Calculated properties

## amorphous HfO2 film with Ti3AlC(001) top and bottom electrodes, Hf atom (bonded to 5 O at 1.99 to 2.19 Å and 1 Al at 3.22 Å; 2.4 Å into the amorphous HfO2 from the electrode's outer plane) in a stack
r²SCAN ΔSCF results
remark: atoms' shifts narrowly missed their lab check; one small model of the interface; the stack's own moments are left out; a final state screened by an electron from the metal, up to 1 eV under the poorly screened one; the oxide's binding energies are probably too high
Fermi-referenced Hf 4f binding energy of the solid minus the vacuum-referenced value for HfF4 gas: -8.93 eV

## metal-insulator-metal stack of monoclinic (010) HfO2 with (001) TiN electrodes, Hf atom (bonded to 7 O at 1.96 to 2.78 Å; 2.9 Å into the monoclinic HfO2(010) from the electrode's outer plane) in a stack
PBEsol ΔSCF on r²SCAN geometries results
remark: atoms' shifts narrowly missed their lab check; one small model of the interface; the stack has a lower, rebuilt form; a final state screened by an electron from the metal, up to 1 eV under the poorly screened one; the oxide's binding energies are probably too high
Fermi-referenced Hf 4f binding energy of the solid minus the vacuum-referenced value for HfF4 gas: -8.13 eV

## amorphous HfO2 sandwiched between two Pt(111) electrodes, Hf atom (bonded to 6 O at 2.05 to 2.44 Å and 2 Pt at 2.99 to 3.43 Å; 3.0 Å into the amorphous HfO2 from the electrode's outer plane) in a stack
LAK ΔSCF on r²SCAN geometries results
remark: atoms' shifts narrowly missed their lab check; one small model of the interface; the stack has a lower, rebuilt form; the oxide's binding energies are probably too high
Fermi-referenced Hf 4f binding energy of the solid minus the vacuum-referenced value for HfF4 gas: -9.17 eV

## 1L WS2 covered by amorphous HfO2, mean line of the regular Hf atoms inside the amorphous HfO2 in a stack
HSE06 ΔSCF on HSE06+D3(BJ) geometries results
remark: one small model of the interface
difference of the Hf 4f binding energy from that of gaseous HfF4 (the solid's counted from the valence band maximum of monolayer WS2, and the gas's from the vacuum level): -10.35 eV

## orthorhombic Hf0.5Zr0.5O2 between W(001) electrodes, Hf atom (bonded to 5 O at 2.06 to 2.27 Å and 2 W at 3.37 to 3.47 Å; 2.0 Å into the orthorhombic Hf0.5Zr0.5O2 from the electrode's outer plane that the polarization points towards) in a stack
LAK ΔSCF on r²SCAN geometries results
remark: atoms' shifts narrowly missed their lab check; one small model of the interface; a final state screened by an electron from the metal, up to 1 eV under the poorly screened one; the oxide's binding energies are probably too high
Fermi-referenced Hf 4f binding energy of the solid minus the vacuum-referenced value for HfF4 gas: -9.55 eV

## a-HfO2/a-In2O3 stack, mean line of the regular Hf atoms inside the amorphous HfO2 in a stack
r²SCAN ΔSCF on HSE06 geometries results
remark: one small model of the interface
Hf 4f core-electron binding energy shift (ΔCEBE) from gas-phase HfF4 (vacuum-level reference) to the solid (amorphous In2O3 VBM reference): -10.61 eV

## monoclinic HfO2(010) film with W(110) top and bottom electrodes and 5.6 × 10¹⁴ cm⁻² of extra oxygen, Hf atom (bonded to 6 O at 1.99 to 2.11 Å; 2.9 Å into the monoclinic HfO2(010) from the electrode's outer plane) in a stack
r²SCAN ΔSCF results
remark: atoms' shifts narrowly missed their lab check; one small model of the interface; a final state screened by an electron from the metal, up to 1 eV under the poorly screened one; the oxide's binding energies are probably too high
Fermi-referenced Hf 4f binding energy of the solid minus the vacuum-referenced value for HfF4 gas: -8.44 eV

## monoclinic HfO2(010) between Mo(110) electrodes with 5.6 more O per nm², Hf atom (bonded to 6 O at 2.05 to 2.20 Å and 1 Mo at 3.52 Å; 2.7 Å into the monoclinic HfO2(010) from the electrode's outer plane) in a stack
PBEsol ΔSCF on r²SCAN geometries results
remark: atoms' shifts narrowly missed their lab check; one small model of the interface; a final state screened by an electron from the metal, up to 1 eV under the poorly screened one; the oxide's binding energies are probably too high
Fermi-referenced Hf 4f binding energy of the solid minus the vacuum-referenced value for HfF4 gas: -8.79 eV

## 1L MoS2 covered by amorphous HfO2, mean line of the regular Hf atoms inside the amorphous HfO2 in a stack
r²SCAN ΔSCF on HSE06+D3(BJ) geometries results
remark: one small model of the interface
difference of the Hf 4f binding energy from that of gaseous HfF4 (the solid's counted from the valence band maximum of monolayer MoS2, and the gas's from the vacuum level): -10.34 eV

## a-HfO2/a-InGa3Zn2O8 stack, mean line of the regular Hf atoms inside the amorphous HfO2 in a stack
PBEsol ΔSCF on HSE06 geometries results
remark: one small model of the interface
Hf 4f core-electron binding energy shift (ΔCEBE) from gas-phase HfF4 (vacuum-level reference) to the solid (amorphous InGa3Zn2O8 VBM reference): -10.57 eV

## a-HfO2/a-Al2O3 stack, mean line of the regular Hf atoms inside the amorphous HfO2 in a stack
HSE06 ΔSCF results
remark: one small model of the interface
Hf 4f core-electron binding energy shift (ΔCEBE) from gas-phase HfF4 (vacuum-level reference) to the solid (amorphous HfO2 VBM reference): -11.55 eV

## HfO2 on In-terminated InP(001), mean line of the regular Hf atoms inside the amorphous HfO2 in a stack
PBEsol ΔSCF on HSE06 geometries results
remark: one small model of the interface
ΔEB(Hf 4f) relative to HfF4(g) (solid from E_VBM of InP, gas from E_vac): -9.41 eV

## Hf0.5Zr0.5O2/SiO2/(001) Si heterostructure, mean line of the regular Hf atoms inside the amorphous Hf0.5Zr0.5O2 in a stack
PBEsol ΔSCF on HSE06 geometries results
remark: one small model of the interface
difference of the Hf 4f binding energy from that of gaseous HfF4 (the solid's counted from the valence band maximum of Si, and the gas's from the vacuum level): -8.05 eV

## amorphous HfO2 between TaN(001) electrodes, Hf atom (bonded to 7 O at 1.98 to 2.62 Å; 3.5 Å into the amorphous HfO2 from the electrode's outer plane) in a stack
r²SCAN ΔSCF results
remark: atoms' shifts narrowly missed their lab check; one small model of the interface; a final state screened by an electron from the metal, up to 1 eV under the poorly screened one; the oxide's binding energies are probably too high
Fermi-referenced Hf 4f binding energy of the solid minus the vacuum-referenced value for HfF4 gas: -7.93 eV

## TaC(001)/monoclinic HfO2(001)/TaC(001), Hf atom (bonded to 6 O at 2.02 to 2.24 Å and 1 C at 2.74 Å; 2.8 Å into the monoclinic HfO2(001) from the electrode's outer plane) in a stack
PBEsol ΔSCF on r²SCAN geometries results
remark: atoms' shifts narrowly missed their lab check; one small model of the interface; a final state screened by an electron from the metal, up to 1 eV under the poorly screened one; the oxide's binding energies are probably too high
Fermi-referenced Hf 4f binding energy of the solid minus the vacuum-referenced value for HfF4 gas: -8.30 eV

## amorphous HfO2 and amorphous SiO2 between TiN(001) electrodes with 1.7 more O per nm², Hf atom (bonded to 7 O at 2.04 to 2.57 Å; 2.9 Å into the amorphous HfO2 from the electrode's outer plane) in a stack
PBEsol ΔSCF on r²SCAN geometries results
remark: atoms' shifts narrowly missed their lab check; one small model of the interface; a final state screened by an electron from the metal, up to 1 eV under the poorly screened one; the oxide's binding energies are probably too high
Fermi-referenced Hf 4f binding energy of the solid minus the vacuum-referenced value for HfF4 gas: -8.01 eV